Computed values

| Formula | Space group | Case | Theory | Remark | Result |
|---|---|---|---|---|---|
| MgFeF6 | R-3, No. 148 | - | r2SCAN meta-GGA | doubtful: two programs disagree under PBEsol | magnetic moment 0.50 μ_B/atom |
| In2AgSn2 | P3m1 | - | SCAN+rVV10 | doubtful: it includes the strain energy of another functional's geometry | E_f 0.05 eV/atom |
| YbHgSn | P63mc, No. 186 | -1% isotropic strain within the (0001) plane | r2SCAN meta-GGA | doubtful | density of states within about 0.2 eV of the Fermi energy 0.424 states/eV per atom |
| Al3TiRh4 | P4/mmm, No. 123 | in the unit cell of Mg3TiRh4 | PET-OMat-S (machine-learned potential) | - | lowest ω_opt(Γ) (< 0 if imaginary) 101.2 1/cm |
| SnSSe | I212121, No. 24 | - | r2SCAN meta-GGA | - | θ_D from the mean sound velocity 150.4 K |
| Ca6Al2O | C2/m, No. 12 | - | HSE06 hybrid DFT | doubtful: it includes the strain energy of another functional's geometry | E_f -0.72 eV/atom |
| MgHgO2 | R-3m | +1% uniaxial strain along [1-100] | r2SCAN meta-GGA | without LO-TO splitting | maximum zone-center phonon frequency (no LO-TO splitting) 678 1/cm |
| spinel CdIn2O4 | Fd-3m | -2% biaxial strain in the (110) plane | vdW-DF-cx | - | theoretical direct band gap 0.984 eV |